Computed values

With r2SCAN, we obtain for the (100) surface plane of CoGe (Pnma) (film thickness 10.7 Å) (remark: doubtful: the cells may be in different spin or electronic states, so their differences needn't come from the stated change) a DOS near E$_{F}$ (about ±0.2 eV) of 0.532 states/eV per atom.
With r2SCAN, we obtain for $\mathrm{Te_{Se}}$ in a sheet of ordered HfS$_{1.5}$Se$_{0.5}$ (1-in-6 replacement) a length of lattice vector a of 7.351 Å, a distance between the outermost atomic planes of 3.559 Å, a doped-site bond distance d$_{avg}$, averaged over the 3 nearest neighbours of 2.886 Å and a change in the in-plane area per atom of 0.423 %.
With PET-OMat-S (machine-learned potential), we obtain for the (100) surface plane of La$_{4}$CoTe$_{2}$ (I4/mmm) (film thickness 12.1 Å) a surface energy per unit area of 0.36 J/m².
With BLYP, we obtain for $\mathrm{Al_{Co}}$ (next to 6 Co, 3 Cu and 3 Ni) in Co$_{4}$NiCu (R3) (1-in-16 replacement) a DOS near E$_{F}$ (about ±0.4 eV) of 1.093 states/eV per atom, an electron spin polarization in an energy window around E$_{F}$ of -64.84 % and a highest spin magnetic moment among all atomic sites of 1.602 μB.
With LDA, we obtain for neutral $\mathrm{Va_{Sb}}$ (site 2 of 2) in ordered Ga$_{0.5}$Al$_{0.5}$Sb (C222) (24 atoms per supercell, pure elements as reference) (remark: doubtful: it includes the strain energy of another functional's geometry) a defect formation energy of 3.28 eV.
Calculations on a substitutional vanadium impurity at the Nb site (site 1 of 2) in Nb$_{2}$WMoSe$_{8}$ (P3m1) (1-in-8 replacement) with r2SCAN yield a DOS near E$_{F}$ (about ±0.4 eV) of 0.208 states/eV per atom, an electron spin polarization in an energy window around E$_{F}$ of -16.93 %, a total magnetization of the cell of 5.593 μB and a highest spin magnetic moment among all atomic sites of 1.523 μB.
Calculations on $\mathrm{Ag_{In}}$ in rock-salt InAs (Fm$\bar{3}$m) (1-in-16 replacement) with r2SCAN+rVV10 yield a DOS near E$_{F}$ (about ±0.4 eV) of 0.477 states/eV per atom.
With MS-PBEl, we obtain for the (110) surface plane of MgWRh$_{2}$ (P4/mmm) (film thickness 6.1 Å) (remark: doubtful: it includes the strain energy of another functional's geometry) a surface energy per unit area of 2.22 J/m².